| Compound | Symmetry | Case | Functional | Remark | Result |
|---|---|---|---|---|---|
| Ga₄ZrSc | No. 44 | (0 1 0)-oriented surface, 6.6 Å film | r2SCAN+SOC | - | work function 4.35 eV |
| SnRu₂La₅ | No. 69 | - | DFT (PBEsol) | - | lattice constant a 11.18 Å; lattice constant b 11.18 Å; lattice constant c 14.00 Å |
| NbWAl6 | C2/m | neutral C interstitial, 24-atom cell | rSCAN | - | density of states within about 0.4 eV of the Fermi level 0.344 states/eV per atom |
| PdLaSb₂ | No. 129 | (1 0 0)-oriented surface, 9.0 Å film | HSE06 hybrid DFT | doubtful: it includes the strain energy of another functional's geometry | surface energy 0.85 J/m2 |
| Ga₂AuPdSr | No. 67 | - | HSE06 hybrid DFT | doubtful: this method may have relaxed the cell to another structure than the given one | density of states within about 0.4 eV of the Fermi level 0.395 states/eV per atom |
| TiZrGeSi₃ | No. 5 | (1 0 0)-oriented surface, 6.5 Å film | r2SCAN meta-GGA | - | surface energy 1.64 J/m2 |
| Zn₄Ag₃MgBa₂ | No. 115 | - | optB88-vdW | - | density of states within about 0.4 eV of the Fermi level 0.567 states/eV per atom |
| In₂Al₂Ga₄TeSe₃S₄ | No. 8 | - | HSE06+D3(BJ) | - | calculated band gap 1.61 eV |
| Ag12CuIn3 | P4/mmm | neutral Ag vacancy (site 4 of 5), 32-atom cell, from the pure elements | DFT (PBEsol) | - | formation energy 0.82 eV |
| VMo4Ge3 | C2/c | - | r2SCAN meta-GGA | - | density of states within about 0.4 eV of the Fermi level 0.582 states/eV per atom |
| CuNi₃ | No. 123 | (1 1 0)-oriented surface, 3.5 Å film | mBEEF | - | density of states within about 0.2 eV of the Fermi level 1.092 states/eV per atom; spin polarisation near the Fermi level -68.02 %; largest spin moment on one atom 0.800 μB |
| Ni8Sn2Sb | Immm | - | PET-OMat-S (machine-learned potential) | without LO-TO splitting | highest zone-center phonon frequency 253 cm-1 |